DFT results

Q: What does HSE06 on r²SCAN geometries give for an In atom (bonded to 6 O; 2.81 Å from the defect) at interstitial H (charge +1; as a hydroxyl; nearest metals In at 2.6 Å, Ga at 2.7 Å, In at 2.7 Å, In at 2.8 Å and In at 2.8 Å) in amorphous mixed oxide of indium, gallium and zinc in the atomic proportions 3:1:1 (remark: such values missed their lab check, which had only other elements; a learned potential made the glass)?
A: The indium-115 quadrupolar coupling C_Q is -200 MHz.

Q: What does transition-state theory on r²SCAN+rVV10 give for an isolated Na atom adsorbed on bare α-SiO2(0001) terminated by Si–O–Si siloxane bridges (remark: this method missed its lab check on barriers; the search for paths was incomplete; a saddle lies slightly off the traced path; the prefactor is assumed, and may be tenfold off; only a scale, as the barrier is under 3 kT)?
A: The adatom hop rate per path along the easy diffusion direction at 100 °C is 6.7e+11 s⁻¹, the adatom hop rate per path along the easy diffusion direction at 250 °C is 1.9e+12 s⁻¹ and the adatom hop rate per path along the easy diffusion direction at 400 °C is 3.6e+12 s⁻¹.

Q: What does r²SCAN+rVV10 give for the reaction NH3(g) + H* → NH2* + H2(g) (exchange with a surface group; the two bonds swap partners) at a surface Si atom on SiC (4H polytype, (11-20) face, H-covered) (computational cell spanning 1.07 nm^2) (remark: not checked against measurements)?
A: The E(TS) − E(adsorbed reactants) is 2.28 eV, the ΔE_TS (vs. separated reactants) is 2.10 eV, the reverse barrier height measured from the adsorbed product state is 2.56 eV and the effective activation barrier E_eff (maximum height of any state above any preceding state, desorption included) is 2.28 eV.

Q: What does ωB97M-V/C-PCM//B3LYP-D4 give for the aqueous cleavage of the Ta-O bond of TaO(OH)2-OTaO(OH)2 (a cluster model of Ta2O5) by acid hydrolysis with H3O⁺ (3 further explicit waters, etchant at 1 mol/L, hydrolysis) (remark: this method missed its lab check; includes the metal's uptake of water; the metal may hold too few waters; forms with a further bridge, which can be much lower, were left out)?
A: The Gibbs free energy of association of the separated reactants into the reactant complex at 25 °C is -146.2 kJ/mol, the activation free energy ΔG‡ for breaking the Ta-O bond at 25 °C (referenced to infinitely separated reactants) is -66.7 kJ/mol and the Gibbs energy ΔG of the post-reactive complex relative to the reactants at infinite separation (25 °C) is -71.5 kJ/mol.

Task: estimate the r²SCAN+rVV10 result for the reaction OH* + HCOOH → O2CH* + H2O (surface group's replacement) on hydroxylated TiO2 (anatase) (001), 4.7 terminal OH/nm^2 (1.28 nm² simulation cell) (remark: the saddle covers only a later part of the step).
Answer: R(H-O) in the transition-state geometry, new bond 0.97 angstrom, R(Ti-O) in the transition-state geometry, new bond 2.68 angstrom, TS bond length of the O–H bond that is cleaved 1.85 angstrom, TS bond length of the Ti–O bond that is cleaved 1.99 angstrom and lower bound on the TS imaginary frequency 64 cm⁻¹

Task: estimate the r²SCAN on HSE06 geometries result for the Cu-Ge pair (Cu_i–Ge_Si) in diamond cubic Si (Fd-3m) (charge 0, spin 1/2, about C2v symmetry, nucleus: Ge with 4 Si at 2.39 to 2.44 Å and 1 Cu at 2.79 Å, part of the defect, 2.79 Å from the atom with the most spin) (remark: probably depends on the cell's size).
Answer: site spin magnetisation (Voronoi-cell integration) 0.008 electrons

Q: What does r2SCAN give for an O atom (bonded to 2 In and 1 Ga; to 3 In and 1 Ga without the defect; 3.00 Å from the defect) at interstitial H (charge -1; as a hydroxyl; nearest metals Ga at 2.3 Å, Ga at 2.4 Å, In at 2.8 Å, In at 3.0 Å and In at 3.1 Å) in amorphous In-Ga mixed oxide with a molar In-to-Ga ratio of 3:1 (remark: not checked against measurements; a learned potential made the glass; it may ionize in a larger cell; metals trap two of the electrons, and in HSE06 such forms are almost never as stable as charge +1; without the cell's charged background, about 0.2 eV higher per unit of positive charge; with the core hole its sign may differ)?
A: The ΔE_B(O 1s, initial state) with respect to the pristine-film O average is -0.42 eV and the initial-state ΔBE(O 1s) vs. the same atom without the defect is -0.17 eV.

Q: What does r²SCAN+rVV10 give for the band of the symmetric C-H stretch of CH3 bonded to Si (3 modes per cell) at the reacting site after the step SiMe3(NMe2) → SiMe3* + NMe2* on adsorbate-free Ag(111) (slab model with a cell area of 1.2 nm²) (remark: such values missed their lab check in r2SCAN+rVV10; the product may have lower forms)?
A: The harmonic band position averaged over modes with intensities as weights is 2976 cm⁻¹, the anharmonic wavenumber estimated from a Morse potential is 2844 cm⁻¹ and the ν̃_harm with H replaced by ²H is 2137 cm⁻¹.

Q: What does LAK ΔSCF on r²SCAN geometries give for an O atom (neighbours Ga at 1.85 Å (which has 4 O), Ga at 1.86 Å (4 O), In at 2.11 Å (5 O)) in amorphous In-Ga mixed oxide with a molar In-to-Ga ratio of 1:2 (pristine structure from quench run 8) (remark: not checked against measurements; a learned potential made the glass)?
A: The ΔE_B(O 1s) with respect to the pristine-film O average is 0.39 eV.

Task: estimate the r²SCAN+rVV10 result for a free-standing (011) film of 8 cation layers cut from antipolar orthorhombic (Pbca) Hf0.5Zr0.5O2 (indexed on a 10.0 × 5.2 × 5.1 Å cell, Hf and Zr in alternate planes, with 6 H2O taken up on each face per 73 Å² cell) (remark: not checked against measurements).
Answer: σ_surf along the 7.29 Å cell vector (tension-positive convention) 1.30 N/m, transverse surface stress (90° to the 7.29 Å cell axis, tensile > 0) 0.01 N/m and magnitude of the surface shear stress along the 7.29 Å cell edge 0.34 N/m

Q: What does rev-vdW-DF2//r²SCAN+rVV10 give for the reaction NH3(g) + Cl* → NH2* + HCl(g) (exchange with a surface group; the molecule's H atom bonds to the surface group's Cl atom, and the rest of the molecule stays on the surface) at a surface Al atom on otherwise clean AlN(11-20) (a neighbouring N bears H, 1.07 nm² cell) (remark: not checked against measurements; a lower path may exist; no saddle was found)?
A: The E(TS) − E(adsorbed reactants) is 2.58 eV.

Q: What does LAK with a full core hole on r²SCAN geometries give for an O atom (of a hydroxyl; neighbours In at 2.16 Å (which has 6 O), In at 2.25 Å (6 O), Zn at 2.26 Å (5 O), Zn at 2.45 Å (5 O); H at 0.969 Å; 0.97 Å from the defect) at interstitial H (charge +1; as a hydroxyl; nearest metals In at 2.5 Å, Zn at 2.5 Å, Zn at 2.7 Å, Zn at 2.7 Å and In at 2.7 Å) in amorphous InGaZnO4 (cooled at 270 K/ps) (1 eV broadening, energy scale calibrated to ZnO's measured peak) (remark: such values missed their lab check; a learned potential made the glass)?
A: The O K-edge onset energy (σ = 0.25 Mb) is 533.25 eV, the O K-edge absorption centroid position in the 528–548 eV window is 539.47 eV, the energy of the 1st of 2 peaks in the oxygen K-edge X-ray absorption spectrum is 535.0 eV and the O K-edge NEXAFS peak energy (2nd peak out of 2) is 540.8 eV.

Task: estimate the RPBE on r²SCAN+rVV10 geometries result for a short-circuited Pt(111)/wurtzite Al0.67Sc0.33N(0001)/Pt(111) capacitor (8 cation planes thick, ordered alloy with zigzag chains of the rarer cation, fcc Pt strained to fit the film, single domain, with 1/3 F added for each outermost cation at its top interface, polarized away from the top interface) (remark: the same calculation in HSE06 missed its lab check; an interface reacted).
Answer: electron injection barrier at the electrode from which the polarization points away 1.85 eV, E_C − E_F at the interface that the polarisation points towards 1.97 eV, depth of the valence-band maximum below the electrode Fermi level (P away from the interface) 1.16 eV and hole Schottky barrier height with polarization pointing toward the interface 1.04 eV

Q: What does LDA give for tin-doped HfO2 in the polar Pca2_1 phase, Sn on 6.25% of cation sites ((001)-oriented film at 0% biaxial strain, single Hf30Sn2O64 special quasirandom structure, lowest unconstrained polarization-switching path found for 32 formula units) (remark: not checked against measurements)?
A: The ferroelectric switching barrier is 38.4 meV per formula unit.

Task: estimate the rev-vdW-DF2 result for atomic H coadsorbed with 3.7 preadsorbed N atoms per nm² on Ir(111) (periodic surface cell of 1.61 square nanometres).
Answer: minimum adsorbate–surface H–Ir distance 1.60 angstrom

Q: What does LAK on r²SCAN geometries give for an O atom (bonded to 1 In and 3 Zn; 3.35 Å from the defect) at interstitial H (charge -1; as H on metal; nearest metals Zn at 1.6 Å, In at 1.9 Å, Ga at 3.4 Å, Zn at 3.5 Å and Zn at 3.5 Å) in amorphous mixed oxide of indium, gallium and zinc in the atomic proportions 2:1:2 (remark: such values missed their lab check; a learned potential made the glass; usually not the lowest form at this charge; the sign means little, as η is near 1)?
A: The ¹⁷O quadrupolar coupling constant C_Q is -3.06 MHz.

Q: What does transition-state theory on rev-vdW-DF2//r²SCAN+rVV10 give for the reaction Ga(C2H5)3(g) → Ga(C2H5)2* + C2H5* (dissociative adsorption) at the two atoms of one dimer (bare As and bare As) on clean InAs(001) β2(2×4) (top-layer dimer, 2.96 nm² cell) (remark: r2SCAN+rVV10 missed its lab check on barriers)?
A: The log10 k_ads→TS (k in s⁻¹) at 400 °C is 4.9, the log10 k_ads→TS (k in s⁻¹) at 550 °C is 6.3 and the log10 k_ads→TS (k in s⁻¹) at 700 °C is 7.3.

Task: estimate the ωB97M-V/C-PCM//B3LYP-D4 result for Ge–O bond cleavage in Ge(OH)3-OGe(OH)3 (a cluster model of GeO2) by HF2⁻ in aqueous solution (etchant 1 mol dm⁻³, 1 additional explicit solvent water, associative mechanism) (remark: this method missed its lab check; the change with temperature is unreliable; with so few waters the barrier may be far off).
Answer: log10(k_Eyring/s⁻¹) per bond at 80 °C with 1 mol/L etchant 9.6

Q: What does HSE06-D3(BJ)//r²SCAN+rVV10 give for the reaction SiH2(g) → SiH2* (addition to dangling bonds; the Si atom bridges the two sites) at two neighbouring top atoms (bare C and bare C) on diamond (111) face with all other surface sites capped by H atoms (0.88 nm² simulation cell) (remark: r2SCAN+rVV10 missed its lab check on barriers; a lower path may exist; a spin crossing wasn't calculated)?
A: The surface reaction barrier from the adsorbed reactant, E_act is 0.11 eV and the barrier for the reverse reaction is 1.58 eV.

Q: What does r2SCAN give for the F-C pair (F_S–C_S) in molybdenite (MoS2) (P63/mmc) (2H polytype, at the measured lattice, charge -1, Cs symmetry, local vibrational mode: the 4th highest of 4, in a phonon gap) (remark: its lab check passed, but had no case like this)?
A: The mode frequency (harmonic) is 261 cm⁻¹ and the harmonic frequency with ¹³C substituted for ¹²C at the defect C atom is 261 cm⁻¹.

Q: What does r2SCAN give for migration of the He interstitial in WSi2 (I4/mmm) (highest saddle point for diffusion in the (001) plane, He coordinated by 2 Si)?
A: The lower He vibrational frequency ħω normal to the jump path in a rigid host lattice is 67 meV and the higher He vibrational frequency ħω normal to the jump path in a rigid host lattice is 107 meV.

Q: What does r²SCAN with HSE06 band edges give for a Pd substitutional on Zr in ordered PbZr0.5Ti0.5O3 (R3m) (chemical potentials referenced to the elemental phases) (remark: not checked against measurements)?
A: The defect formation energy with E_F halfway between the VBM and CBM is 9.49 eV and the most stable charge state with the Fermi level at midgap is -2 e.

Task: estimate the r²SCAN+rVV10 on rescaled rev-vdW-DF2 geometries result for S/W(110) (S coverage 1.8 atoms/nm², lowest-energy site) (remark: the same calculation in rev-vdW-DF2 missed its lab check on pure metals).
Answer: ΔE_ads for H2S(g) + * → S* + H2(g) (negative if exothermic) -3.27 eV

Q: What does transition-state theory on RPBE with PBEsol's prefactor give for one adsorbed tin atom at a step with a triangular microfacet (B type) on the (0001) surface of ruthenium (remark: the same calculation in r2SCAN+rVV10 missed its lab check on barriers; only a scale, as the barrier is under 3 kT)?
A: The on-terrace surface-diffusion hopping rate per path at 250 °C is 1.4e+11 s⁻¹ and the on-terrace surface-diffusion hopping rate per path at 400 °C is 2.3e+11 s⁻¹.